DFT results

Crystal, System, Functional, Remark, Result
*CH2C(C)CH2 + *O → *CH2C(C)CH + *OH on Ru(10-15), -, harmonic transition-state theory on optB88-vdW//rev-vdW-DF2, the same calculation in rev-vdW-DF2 missed its lab check on barriers, "log10 of the forward rate coefficient in s⁻¹ per surface site at 200 °C, for unit coverages of the reactants -7.1; log10 of the forward rate coefficient in s⁻¹ per surface site at 300 °C, for unit coverages of the reactants -3.5; log10 of the forward rate coefficient in s⁻¹ per surface site at 400 °C, for unit coverages of the reactants -1.1; log10 of the reverse rate coefficient in s⁻¹ per surface site at 300 °C, for unit coverages of the reacting species 4.5"
reaction Ni(CO)4* → Ni(CO)3* + CO* on Ni/Si-terminated NiSi(111) precovered with 2.6 H per nm², lateral cell area: 1.16 nm², harmonic transition-state theory on rev-vdW-DF2, "this method missed its lab check on clean surfaces' barriers; an adsorbed state may be short-lived; only an estimate, as no saddle converged; may be too fast, as any rise to the separated fragments isn't counted", base-10 logarithm of the forward reaction rate constant in s⁻¹ at 200 °C 11.8; base-10 logarithm of the forward reaction rate constant in s⁻¹ at 300 °C 11.9; base-10 logarithm of the forward reaction rate constant in s⁻¹ at 400 °C 12.0
MoOBr(ads) → MoO(ads) + Br(ads) on hexagonal MoSi2(10-11) (Si termination), -, harmonic transition-state theory on RPBE//rev-vdW-DF2, the surface itself rearranges, "base-10 logarithm of the forward reaction rate constant in s⁻¹ at 200 °C 4.2; base-10 logarithm of the forward reaction rate constant in s⁻¹ at 300 °C 5.7; base-10 logarithm of the forward reaction rate constant in s⁻¹ at 400 °C 6.7; log10 of the reverse rate coefficient in s⁻¹ per surface site at 300 °C, for unit coverages of the reacting species 8.9"
the reaction CHC* → CH* + C* on Rh(211), -, harmonic transition-state theory on r²SCAN+rVV10//rev-vdW-DF2, the same calculation in rev-vdW-DF2 missed its lab check on barriers; the slab's lower magnetic state isn't used, "base-10 logarithm of the forward reaction rate constant in s⁻¹ at 200 °C -2.4; base-10 logarithm of the forward reaction rate constant in s⁻¹ at 300 °C 0.3; base-10 logarithm of the forward reaction rate constant in s⁻¹ at 400 °C 2.3; log10 of the reverse rate coefficient in s⁻¹ per surface site at 300 °C, for unit coverages of the reacting species -1.6"
AlH2(N(CH3)2)(a) → AlH2(a) + N(CH3)2(a) on mixed Al/Ir-terminated IrAl (110), -, harmonic transition-state theory on RPBE//rev-vdW-DF2, a bond is so stretched that an adsorbate may be little more than its pieces, "base-10 logarithm of the forward reaction rate constant in s⁻¹ at 200 °C -4.5; base-10 logarithm of the forward reaction rate constant in s⁻¹ at 300 °C -1.7; base-10 logarithm of the forward reaction rate constant in s⁻¹ at 400 °C 0.2; log10 of the reverse rate coefficient in s⁻¹ per surface site at 300 °C, for unit coverages of the reacting species 9.7"
reaction Ti(cyclo[CCHCHCHCH])* → Ti* + cyclo[CCHCHCHCH]* on Al-terminated γ-TiAl(110), -, harmonic transition-state theory on rev-vdW-DF2, this method missed its lab check on barriers, "base-10 logarithm of the forward reaction rate constant in s⁻¹ at 200 °C -9.7; base-10 logarithm of the forward reaction rate constant in s⁻¹ at 300 °C -5.7; base-10 logarithm of the forward reaction rate constant in s⁻¹ at 400 °C -2.9; log10 of the reverse rate coefficient in s⁻¹ per surface site at 300 °C, for unit coverages of the reacting species 9.0"
NBN* → BN* + N* on Mo(321), -, harmonic transition-state theory on rev-vdW-DF2, this method missed its lab check on barriers, "base-10 logarithm of the forward reaction rate constant in s⁻¹ at 200 °C 3.3; base-10 logarithm of the forward reaction rate constant in s⁻¹ at 300 °C 4.9; base-10 logarithm of the forward reaction rate constant in s⁻¹ at 400 °C 6.1; log10 of the reverse rate coefficient in s⁻¹ per surface site at 300 °C, for unit coverages of the reacting species 3.6"
CCHCHCC(C)O* dissociation into CCHCHC* and CCO* on Ir(111), -, harmonic transition-state theory on optB88-vdW//rev-vdW-DF2, the same calculation in rev-vdW-DF2 missed its lab check on barriers, "base-10 logarithm of the forward reaction rate constant in s⁻¹ at 200 °C 5.2; base-10 logarithm of the forward reaction rate constant in s⁻¹ at 300 °C 6.6; base-10 logarithm of the forward reaction rate constant in s⁻¹ at 400 °C 7.6; log10 of the reverse rate coefficient in s⁻¹ per surface site at 300 °C, for unit coverages of the reacting species 2.4"
"I atom transfer from adsorbed SiFI2 to the Si-terminated C54-TiSi2(111) surface, leaving SiFI*", -, harmonic transition-state theory on r²SCAN+rVV10//rev-vdW-DF2, the same calculation in rev-vdW-DF2 missed its lab check on barriers, "base-10 logarithm of the forward reaction rate constant in s⁻¹ at 200 °C 11.5; base-10 logarithm of the forward reaction rate constant in s⁻¹ at 300 °C 11.6; base-10 logarithm of the forward reaction rate constant in s⁻¹ at 400 °C 11.7; log10 of the reverse rate coefficient in s⁻¹ per surface site at 300 °C, for unit coverages of the reacting species 10.0"
*C2H2 + *O → *CHC + *OH on W(110), -, harmonic transition-state theory on rev-vdW-DF2, this method missed its lab check on barriers, "log10 of the forward rate coefficient in s⁻¹ per surface site at 200 °C, for unit coverages of the reactants -5.7; log10 of the forward rate coefficient in s⁻¹ per surface site at 300 °C, for unit coverages of the reactants -2.4; log10 of the forward rate coefficient in s⁻¹ per surface site at 400 °C, for unit coverages of the reactants -0.1; log10 of the reverse rate coefficient in s⁻¹ per surface site at 300 °C, for unit coverages of the reacting species 8.6"
Ti(NH)F3* dissociation into TiF3* and NH* on the N/Ti-terminated TiN(100) surface, -, harmonic transition-state theory on optB88-vdW//rev-vdW-DF2, the same calculation in rev-vdW-DF2 missed its lab check on barriers, "base-10 logarithm of the forward reaction rate constant in s⁻¹ at 200 °C -13.9; base-10 logarithm of the forward reaction rate constant in s⁻¹ at 300 °C -9.1; base-10 logarithm of the forward reaction rate constant in s⁻¹ at 400 °C -5.7; log10 of the reverse rate coefficient in s⁻¹ per surface site at 300 °C, for unit coverages of the reacting species 7.5"
transfer of one CH3CH(CH2)CH3 ligand from adsorbed Al(CH3CH(CH2)CH3)2(Me-amd) to the Al/Sc-terminated Al3Sc(111) surface to leave adsorbed Al(CH3CH(CH2)CH3)(Me-amd), "Me-amd: N,N'-dimethylacetamidinate", harmonic transition-state theory on optB88-vdW//rev-vdW-DF2, the same calculation in rev-vdW-DF2 missed its lab check on barriers, "base-10 logarithm of the forward reaction rate constant in s⁻¹ at 200 °C 5.2; base-10 logarithm of the forward reaction rate constant in s⁻¹ at 300 °C 6.4; base-10 logarithm of the forward reaction rate constant in s⁻¹ at 400 °C 7.3; log10 of the reverse rate coefficient in s⁻¹ per surface site at 300 °C, for unit coverages of the reacting species 2.2; log10 of the reactive sticking probability at 300 °C -0.4"
the reaction CH3CH* → CH3C* + H* on Al/Ni-terminated NiAl(110), -, harmonic transition-state theory on optB88-vdW//rev-vdW-DF2, the same calculation in rev-vdW-DF2 missed its lab check on barriers, "base-10 logarithm of the forward reaction rate constant in s⁻¹ at 200 °C 10.0; base-10 logarithm of the forward reaction rate constant in s⁻¹ at 300 °C 10.6; base-10 logarithm of the forward reaction rate constant in s⁻¹ at 400 °C 11.1; log10 of the reverse rate coefficient in s⁻¹ per surface site at 300 °C, for unit coverages of the reacting species 6.6"